[r2SCAN on r2SCAN+rVV10 geometries] bare Si(111), with adatoms and rest atoms (2×2), surface Si atom (bonded to 3 Si, and to S of the adsorbate; 0.2 Å above the adsorbate-free surface's top heavy atom) beside reacted H2S (split into SH (on Si) and H (on Si)), coverage 0.65 per nm² (remark: the real surface's full reconstruction is left out; other products may be lower): Bader effective charge of silicon in the ground state = 0.70 e, Bader charge of Si with the core hole (hole charge included) = -0.40 e
[optB88-vdW//rev-vdW-DF2] SiH2CH3 adsorbate on the Si termination of CoSi2(111) with an existing CO adlayer (3.6 CO nm⁻²), 1.12 nm² surface supercell (remark: the same calculation in rev-vdW-DF2 missed its lab check on clean surfaces): formation energy (gas-phase references: CH4, SiH4, H2) = -0.36 eV, E_ads − E_ads(clean surface), positive if weaker = 0.22 eV
[r²SCAN] Cl diffusion along the coincidence interface of Mo(110) with bcc Ta(110), 9:8 coincidence cell, rotation angle 19.5°, Ta strained by 1.1% and 1.1% (remark: this method missed its lab check; an idealized interface; metastable, as the host can rebuild around the defect; the defect probably lies lower away from the interface; an atom of the conductor has entered the other material): migration activation energy Em of interstitial(cy) Cl parallel to [-111] = 0.60 eV, migration activation energy Em of interstitial(cy) Cl parallel to [1-12] = 0.60 eV
[RPBE//r2SCAN+rVV10] bare MgO(100), etch step SOCl2(g) → Cl (on 1 Mg) + SOCl (on 2 Mg and 1 O), with the surface's Mg-O parted (SOCl2 breaking its S-Cl bond), 1.41 nm² cell (remark: not checked against measurements; a lower path may exist): barrier height ΔE‡ above the adsorbed pre-reaction complex = 0.72 eV, transition-state energy relative to the separated reactants = 0.86 eV, ΔE‡_rev = 1.18 eV, effective barrier (largest energy rise from an earlier to a later state along the pathway) = 0.86 eV
[HISS] a Ge dangling bond (backed by three Ge) with added Cl near the interface of SiO2 on Ge(001), 1.0 Å into the Ge from interface 2 (remark: one site in one model; the site was built around H, so may be tight; a lower structure may be missing; not checked against measurements): defect passivation energy with chemical potentials set by Cl2 molecules (Fermi energy at Ge midgap, negative if exothermic) = -1.68 eV, defect passivation energy with HCl as the reactant and 1/2 H2 as the byproduct (Fermi energy at the center of the germanium bandgap, negative if exothermic) = -0.66 eV
[harmonic transition-state theory on r2SCAN+rVV10//rev-vdW-DF2] reaction Si3H8* → SiH3SiH2* + SiH3* on Ru/Si-terminated CsCl-type RuSi(110) precovered with 2.1 tmm per nm², 0.97 nm² cell, tmm: trimethylenemethane (remark: the same calculation in rev-vdW-DF2 missed its lab check on clean surfaces' barriers; a bond is so stretched that an adsorbate may be little more than its pieces; the barrier may be far too high, as the path may not begin at the reactant's lowest pose; the layer rearranges into a higher form than its reference, and a lower one may exist): 300 °C reverse rate constant per site at unit coverages, log10(k/s⁻¹) = -10.5
[HSE] InAl3P4 in P-43m, point defect Mo_In, alloy with an ordered atomic arrangement: emission FWHM at 300 K for hole capture in charge state 0 = 0.28 eV
[HSE06 on r2SCAN geometries] amorphous In-Zn oxide (In:Zn = 2:1), O atom (bonded to 3 In; to 3 In and 1 Zn without the defect; 3.72 Å from the defect) at an O vacancy (charge +2; the missing O was bonded to 3 In; nearest metals In at 2.3 Å, In at 2.3 Å, In at 2.4 Å, Zn at 3.1 Å and In at 3.6 Å) (remark: such values missed their lab check; a learned potential made the glass): oxygen-17 quadrupolar coupling C_Q = 5.35 MHz
[CCSD(T)//ωB97X-D3(BJ)] gaseous VCp, name: (cyclopentadienyl)vanadium (remark: not checked against measurements; a ground state's spin is unsure; this method's vertical and adiabatic electronic energies are in an impossible order, so at least one is poor): AEA = 0.31 eV
[HSE06 on r2SCAN geometries] a-In–Ga–Zn–O with cation ratio In:Ga:Zn = 10:1:1, In atom (bonded to 5 O; 3.57 Å from the defect) at interstitial H (charge +1; as a hydroxyl; nearest metals In at 2.5 Å, In at 2.6 Å, In at 2.6 Å, In at 2.8 Å and In at 3.1 Å) (remark: such values missed their lab check, which had only other elements; a learned potential made the glass; includes a lasting rearrangement of the glass): C_Q(¹¹⁵In) = 181 MHz
[r²SCAN] IrAl(110)/O-terminated α-quartz SiO2(0001) coincidence interface with P substituted on Al sites, solute substitution for Al at a distance of 0.5 Å from the interface plane, one solute per 1.27 nm², 10:6 surface-cell coincidence, 0° rotation, strain on SiO2 1.4% and -0.6% (remark: not checked against measurements; an idealized interface, with no sites tried inside the SiO2; the partner has distorted; the host has moments that may be an artifact; the solute relaxes over 1 Å off that site): solute segregation energy, referenced to a substitutional site in bulk IrAl (negative values favour segregation) = -2.59 eV
[detailed balance with unit sticking on optB88-vdW//rev-vdW-DF2] AlF(CH3CH(CH2)CH3)2 adsorbed on the Al-terminated (110) surface of D0₂₃ ZrAl3 (remark: the same calculation in rev-vdW-DF2 missed its lab check on binding energies; some starts fell apart, so it may be short-lived): desorption rate constant at 200 °C, log10(k/s⁻¹) = 0.1, desorption rate constant at 300 °C, log10(k/s⁻¹) = 3.4, desorption rate constant at 400 °C, log10(k/s⁻¹) = 5.6
[r²SCAN] trimolybdenum silicide (Mo3Si) in Pm-3n, point defect Bi_Si: Bader charge on Bi = -0.49 e, magnetic moment on the Bi atom = 0 μB, V_rel = 11.0 Å^3, shortest bismuth-molybdenum distance = 2.83 Å
[harmonic transition-state theory on rev-vdW-DF2] surface reaction Si3H8* → SiH3SiH2SiH2* + H* on silicon-terminated NiSi2(111) precovered with 1.7 PF3/nm², 1.15 nm² surface supercell (remark: this method missed its lab check on clean surfaces' barriers; only an estimate, as no saddle converged): log10(k1/s⁻¹), forward step, T = 200 °C = 5.1, log10(k1/s⁻¹), forward step, T = 300 °C = 6.3, log10(k1/s⁻¹), forward step, T = 400 °C = 7.2, log10 of the reactive sticking probability at 300 °C, assuming no blocking by the layer = -5.1
[ωB97M-V//ωB97X-D3(BJ)] vapor-phase conversion of Hf(CH3O)4 and NH2 into Hf(CH3O)3(HCHO) and NH3 by an abstraction mechanism: κ_Eckart (highest TS, 100 °C) = 1, κ_Eckart (highest TS, 200 °C) = 1, κ_Eckart (highest TS, 300 °C) = 1, κ_Eckart (highest TS, 400 °C) = 1
[rev-vdW-DF2] pristine (111) facet of Ir, ordered monolayer of the alkyne C12H5F17 (R-C≡CH → RCC* + ½ H2, R = 1H,1H,2H,2H-perfluorodecyl), coverage 2.62 molecules nm⁻², 1 per surface cell (remark: this kind of calculation missed its lab check): SAM thickness (uncoated surface's top atom to molecules' top atom, H atoms excluded) = 11.4 Å
[r²SCAN] a-In–Ga–Zn–O with cation ratio In:Ga:Zn = 2:1:1, O atom (bonded to 2 Ga and 2 Zn; 2.30 Å from the defect) at an O vacancy with one H 2.9 Å away (charge -1; as H on metal; the missing O was bonded to 2 In, 1 Ga and 1 Zn; the metals nearest to the vacant site are Ga at 1.6 Å, In at 1.9 Å, Zn at 2.3 Å, In at 2.3 Å and Zn at 3.0 Å) (remark: not checked against measurements; a learned potential made the glass; it may ionize in a larger cell; metals trap two of the electrons, and in HSE06 such forms are almost never as stable as charge +1; without the cell's charged background, about 0.2 eV higher per unit of positive charge; with the core hole its sign may differ): initial-state oxygen 1s core-electron binding energy minus its mean value in the film without defects = 0.50 eV, change in the atom's initial-state O 1s binding energy on introducing the defect = 0.12 eV
[rev-vdW-DF2] dissociation of adsorbed SiH2I2 into adsorbed SiH2I and adsorbed I on the Si-terminated (011) surface of IrSi (b < a < c setting) precovered with 19.1 Ir per nm², 1.57 nm² surface supercell (remark: the surface itself rearranges; the saddle is mainly another motion than the bond's breaking): iodine-silicon distance in the activated complex (bond being broken) = 2.50 Å, imaginary frequency of the transition state (magnitude, rigid slab) = 78 cm^-1, net QTAIM charge on the adsorbate in the transition state = 0.38 e, zero-point energy contribution to the forward activation barrier = -0.02 eV
[PBE0-D3(BJ)//ωB97X-D3(BJ)] vapor-phase conversion of CoH(PF3)4 and OH into Co(PF3)4 and H2O by an abstraction mechanism (remark: the same calculation in ωB97M-V missed its lab check on transition metals' reaction enthalpies): enthalpy of reaction at 298 K = -205.4 kJ/mol
[r2SCAN+rVV10//rev-vdW-DF2] Ta(CH3)* + CH2* formation from Ta(CH2)(CH3)* on the (10-11) plane of ε-TaN with a terminating N layer (remark: this method puts whole depositions too far uphill): ΔE of reaction with adsorbates at infinite separation = 0.20 eV
[r²SCAN] polar Pca2₁ phase of ZrO2 with 3.12 cat.% Mg and 6.25 cat.% Nb, no applied stress, Zr29Nb2MgO64 quasirandom supercell (one configuration), homogeneous reversal via polar-spacer layer interchange (remark: the same calculation in r2SCAN+rVV10 missed its lab check; another path to the same state is lower; real films switch at far lower fields): ideal coercive field from the steepest point of the switching energy profile, forward = 10.3 MV/cm, intrinsic coercive field from max. dE/dP along the path, backward switching = 10.7 MV/cm
[r²SCAN] amorphous In-Ga oxide (In:Ga = 1:1), O atom (bonded to 1 In and 2 Ga; 3.56 Å from the defect) at interstitial H (charge -1; as a hydroxyl; nearest metals Ga at 2.4 Å, In at 2.7 Å, In at 2.8 Å, Ga at 3.0 Å and Ga at 3.1 Å) (remark: such values missed their lab check; a learned potential made the glass; it may ionize in a larger cell; metals trap two of the electrons, and in HSE06 such forms are almost never as stable as charge +1): oxygen-17 quadrupolar coupling C_Q = 4.52 MHz, asymmetry parameter of the nuclear quadrupole interaction = 0.28
[rev-vdW-DF2] H elimination from adsorbed cyclo[C(CH3)(SiH)CHCHCHCH] to cyclo[C(CH3)(Si)CHCHCHCH]* and H* on the ZrSi2(021) surface terminated by Si (axes c < a < b) (remark: this method missed its lab check): energy barrier for the surface reaction from the adsorbed initial state = 0.35 eV
[r²SCAN] As on the Ga sublattice near the interface of an In0.5Ga0.5As film pseudomorphic to InP(001), 5.2 Å into the In0.5Ga0.5As from interface 1, at a site bonded to 4 As, Fermi level at the VBM of In0.5Ga0.5As, against grey As and α-Ga (remark: one site in one model; not checked against measurements): ΔHf (q = +2) = 1.97 eV, ΔHf (q = +1) = 1.92 eV, ΔHf (q = 0) = 2.17 eV